{"compound": "orthorhombic PbSn2S2Se", "space_group": "Cmc21", "method": "r²SCAN", "formation energy [eV/atom]": -0.50}
{"compound": "BaMgSbH", "space_group": "P4/nmm", "method": "GGA-PBEsol", "formation energy [eV/atom]": -0.75}
{"compound": "trigonal Ni2Zn2Ge", "space_group": "P-3m1", "method": "MACE-MPA-0 (machine-learned potential)", "formation energy [eV/atom]": -0.23}
{"compound": "orthorhombic LaSc3As4", "space_group": "Cmmm", "method": "GGA-PBEsol", "formation energy [eV/atom]": -1.38}
{"compound": "LaPt4", "space_group": "I4/mmm", "method": "LDA+SOC", "formation energy [eV/atom]": -0.44}
{"compound": "LiBaCaCuO4", "space_group": "Pmmm", "system": "1 + 1 superlattice", "method": "SevenNet-l3i5 (machine-learned potential)", "formation energy [eV/atom]": -1.87}
{"compound": "tetragonal La2CoNiCu2Si4", "space_group": "P4mm", "system": "SL with (m, n) = (1, 1)", "method": "GGA-PBEsol", "formation energy [eV/atom]": -0.71}
{"compound": "cubic Ti6AgAu", "space_group": "Pm-3", "system": "SL with (m, n) = (1, 1)", "method": "r²SCAN", "formation energy [eV/atom]": -0.19}
{"compound": "rhombohedral CdHgSeS", "space_group": "R3m", "system": "SL with (m, n) = (1, 1)", "method": "RPA@r2SCAN", "formation energy [eV/atom]": -0.37}
{"compound": "hexagonal TiCuAu", "space_group": "P6/mmm", "system": "SL with (m, n) = (2, 2)", "method": "r²SCAN", "formation energy [eV/atom]": -0.17}
{"compound": "rhombohedral Ir3Rh3Sn2", "space_group": "R-3m", "system": "SL with (m, n) = (1, 1)", "method": "OFR2", "remark": "doubtful: it includes the strain energy of another functional's geometry", "formation energy [eV/atom]": -0.09}
{"compound": "antiperovskite Ca3SnO", "method": "vdW-DF-cx", "remark": "doubtful: it includes the strain energy of another functional's geometry", "formation energy [eV/atom]": -1.87}
{"compound": "monoclinic VFe2NiPt", "space_group": "P2/c", "system": "SL with (m, n) = (2, 2)", "method": "MACE-MPA-0 (machine-learned potential)", "formation energy [eV/atom]": -0.19}
{"compound": "MnCoSi", "space_group": "Pnma", "method": "r²SCAN", "formation energy [eV/atom]": -0.48}
{"compound": "Ba2Sr2Hg3Ga", "space_group": "Pmm2", "system": "1 + 1 superlattice", "method": "rMS-RPBEl", "remark": "doubtful: it includes the strain energy of another functional's geometry", "formation energy [eV/atom]": -0.48}
{"compound": "LaAuInGa2", "space_group": "Imm2", "method": "GGA-PBEsol", "formation energy [eV/atom]": -0.63}
{"compound": "Co4Ni4N", "space_group": "I4/mmm", "system": "1 + 1 superlattice", "method": "SOGGA", "remark": "doubtful: it includes the strain energy of another functional's geometry", "formation energy [eV/atom]": 0.01}
{"compound": "orthorhombic NbVC2", "space_group": "Pmmn", "system": "SL with (m, n) = (4, 4)", "method": "SevenNet-l3i5 (machine-learned potential)", "formation energy [eV/atom]": -0.47}
{"compound": "tetragonal La2AgAuIn6", "space_group": "P4mm", "system": "SL with (m, n) = (1, 1)", "method": "LDA", "remark": "doubtful: it includes the strain energy of another functional's geometry", "formation energy [eV/atom]": -0.46}
{"compound": "orthorhombic LaYMnRh2", "space_group": "Pmmm", "system": "SL with (m, n) = (1, 1)", "method": "GGA-PBEsol", "formation energy [eV/atom]": -0.47}
{"compound": "tetragonal MoWAg2CuAl3", "space_group": "P4mm", "system": "SL with (m, n) = (1, 1)", "method": "r²SCAN", "formation energy [eV/atom]": 0.18}
{"compound": "orthorhombic TaWRh4Ni2", "space_group": "Amm2", "system": "SL with (m, n) = (3, 3)", "method": "GGA-PBEsol", "formation energy [eV/atom]": -0.38}
{"compound": "ZrTiSeTe3", "space_group": "Pm", "method": "HSE06+D3(BJ)", "remark": "doubtful: it includes the strain energy of another functional's geometry", "formation energy [eV/atom]": -1.01}
{"compound": "tetragonal LaAg2AlPb", "space_group": "I4mm", "system": "SL with (m, n) = (3, 3)", "method": "PET-OMat-S (machine-learned potential)", "formation energy [eV/atom]": -0.30}
{"compound": "CsKGa2Pb2", "space_group": "P4mm", "method": "OFR2", "remark": "doubtful: it includes the strain energy of another functional's geometry", "formation energy [eV/atom]": -0.17}
{"compound": "orthorhombic NaCuZrS3", "space_group": "Cmcm", "method": "r²SCAN", "formation energy [eV/atom]": -1.43}
{"compound": "orthorhombic BaCaPb", "space_group": "Pnma", "method": "PET-OMAD-S (machine-learned potential)", "formation energy [eV/atom]": -0.62}
{"compound": "orthorhombic LiIr2Sn2", "space_group": "Pmmn", "method": "GGA-PBEsol", "formation energy [eV/atom]": -0.26}
{"compound": "orthorhombic Tl2Al2P2SbAs", "space_group": "Pmm2", "system": "SL with (m, n) = (1, 1)", "method": "PET-OMat-S+D3(BJ) (machine-learned potential)", "formation energy [eV/atom]": 0.00}
{"compound": "tetragonal Fe4Ti2SiGe", "space_group": "P4/nmm", "system": "SL with (m, n) = (2, 2)", "method": "GGA-PBEsol", "formation energy [eV/atom]": -0.69}
{"compound": "orthorhombic BaSrAg4Al2", "space_group": "Amm2", "system": "SL with (m, n) = (1, 1)", "method": "WC", "remark": "doubtful: it includes the strain energy of another functional's geometry", "formation energy [eV/atom]": -0.23}
{"compound": "PbSnSSe", "space_group": "Cm", "method": "r2SCAN+rVV10", "formation energy [eV/atom]": -0.58}